Computed values

Formula, Case, Theory, Remark, Shortest distance from W to the nearest W [Å], Shortest distance from W to the nearest N [Å], Shortest distance from W to the nearest Ti [Å], Shortest distance from N to the nearest N [Å], Shortest distance from N to the nearest Ti [Å], Shortest distance from Ti to the nearest Ti [Å]
amorphous Ti60W15N25, melt-quenched, PBEsol, a learned potential made the glass, 2.48, 1.96, 2.42, 2.53, 1.92, 2.47